Calculated properties

[MS0] Ga₆PAs₅(100) (space group No. 5), t_film = 17.9 Å: ionization energy = 5.12 eV
[r2SCAN] Cu2InAlS2Se2 (space group C2), (100) surface, 5.5 Å film: ionization energy = 5.10 eV
[SOGGA] BiLaCa₂O₆(112̄0) (space group No. 148), t_film = 12.0 Å: ionization energy = 5.50 eV
[rVV10] ZnPbTe₂ (space group No. 156), freestanding sheet, 1 monolayer (remark: doubtful): ionization energy = 5.67 eV
[HSE06] KNaZnSe2, (001) film, about 8 Å thick (on the ordered crystal's own axes), with O for the outermost Se: ionization energy = 4.49 eV
[LAK] RhPoBr, neutral Po vacancy in a sheet, 36-atom cell (remark: doubtful): ionization energy = 4.91 eV
[PBEsol+D3] PbSr₄Se₅(100) (space group No. 87), t_film = 14.7 Å: ionization energy = 4.12 eV
[PBEsol] LuBiO3 (space group R3c), (11-20) surface, 8.8 Å film: ionization energy = 5.40 eV